{"formula": "wurtzite Al0.67Sc0.33N with Ga on 8.33% of the cation sites", "case": "(0001) film at -1% biaxial strain, one quasi-random Al28Sc16Ga4N48 cell, uniform polarization reversal through the layered hexagonal structure", "xc": "r2SCAN+rVV10", "remark": "not checked against measurements", "ferroelectric switching barrier [meV per formula unit]": 314.2, "E_reversed − E_initial (dopants fixed in place) [meV per formula unit]": 1.7}
{"formula": "diffusion of subsurface H toward the stepped Ir(211) surface", "case": "1.4 H atoms/nm², from its most stable site 2.15 to 4.3 Å deep to that up to 2.15 Å deep, no tunneling", "xc": "BEEF-vdW + harmonic transition-state theory on rescaled rev-vdW-DF2 geometries and vibrations", "log₁₀(k/s⁻¹) at 200 °C": 7.6, "log₁₀(k/s⁻¹) at 300 °C": 8.4, "log₁₀(k/s⁻¹) at 400 °C": 8.9}
{"formula": "reaction Rh(EtCp)* → Rh(cyclo[C(CHCH3)CHCHCHCH])* + H* on Rh(111) precovered with 4.0 N per nm²", "case": "1.01 nm² cell", "xc": "RPBE//rev-vdW-DF2", "ETS − EIS, with the adsorbed reactant as initial state [eV]": 1.42, "activation energy of the reverse reaction from the separately adsorbed products [eV]": 0.61}
{"formula": "Li2Pt", "sg": "P6/mmm", "xc": "PBEsol", "remark": "not checked against measurements; the lattice has imaginary phonons at 295 K in one or more functionals", "AFS (sum of spin-up and spin-down) [Å⁻²]": 23.4, "average carrier speed at the Fermi level [×10⁵ m/s]": 9.07, "DOS at EF [states/(eV atom)]": 0.236}
{"formula": "amorphous In-Ga mixed oxide with a molar In-to-Ga ratio of 3:1", "case": "O atom (bonded to 1 In and 2 Ga; 1.71 Å from the defect) at interstitial H (charge +1; as a hydroxyl; nearest metals In at 2.5 Å, In at 2.7 Å, In at 2.7 Å, Ga at 2.8 Å and Ga at 2.9 Å)", "xc": "r2SCAN", "remark": "such values missed their lab check; a learned potential made the glass; includes a lasting rearrangement of the glass", "¹⁷O QCC (C_Q) [MHz]": -3.52, "quadrupolar asymmetry": 0.75}
{"formula": "alpha-Si3N4", "case": "Ce atom occupying a Si lattice site (Ce(Si)), on the 6c site with 4 N neighbours at a mean 1.74 Å", "xc": "r2SCAN with HSE06 band edges", "remark": "such peaks were too low in GaN; not checked against measurements", "emission maximum assuming radiative electron capture by a center of charge 0 [eV]": 1.97}
{"formula": "pristine AlN(10-10)", "case": "O atom (bonded to H and O, and to Al of the surface) of intact adsorbed H2O2, coverage 1.08 per nm²", "xc": "r2SCAN on r2SCAN+rVV10 geometries", "remark": "at best metastable, as a reacted form is lower; less sure, as electrons probably drifted into a level that the hole pulls down", "q_Bader(O) with the core hole (hole charge included) [e]": -0.61, "core-hole-induced increase in the adsorbate's Bader electron count (overestimates CT)": 0.46}
{"formula": "gaseous TaCl3(acac)", "case": "name: (acetylacetonato)trichlorotantalum", "xc": "ωB97M-V//ωB97X-D3(BJ)", "remark": "not checked against measurements; spin-contaminated", "adiabatic electron affinity [eV]": 1.79}